Calculated properties

## amorphous Ga-Zn oxide (Ga:Zn = 1:5), Zn atom (neighbours O at 1.87, 1.93 and 1.96 Å; nearest metal Zn at 2.72 Å; 2.69 Å from the defect) at an O vacancy (charge +2; the missing O was bonded to 4 Zn; nearest metals Zn at 2.1 Å, Zn at 2.6 Å, Zn at 2.7 Å, Zn at 2.8 Å and Zn at 3.4 Å)
r2SCAN results
remark: not checked against measurements; a learned potential made the glass; without the cell's charged background, about 0.2 eV higher per unit of positive charge; with the core hole its sign may differ
initial-state Zn 1s binding-energy shift (relative to its element's mean in the defect-free film): 0.97 eV
initial-state Zn 1s binding-energy shift (relative to the same atom without the defect): 0.82 eV